Calculated properties

We ran DFT (PBE) on orthorhombic Fe₂PdPt (Pmmm) and found that its cell length a is 2.721 Å, its lattice parameter b is 3.760 Å, its unit cell dimension c is 5.445 Å, its density ρ is 12.32 g cm⁻³ and its average nearest-neighbor distance is 2.687 Å.